formula; symmetry; system; functional; result
BaAgMn2F7; No. 74; -; PBE+U; "lattice constant a 7.833 Å; lattice constant b 8.206 Å; lattice constant c 11.07 Å"
BaSrZrTiO6; No. 216; at 5 GPa; DFT (PBEsol); "lattice constant a 8.025 Å; density 5.913 g/cm³; mean distance to the nearest neighbour 2.137 Å; mean distance from the Zr site to its 6 nearest neighbours 2.065 Å"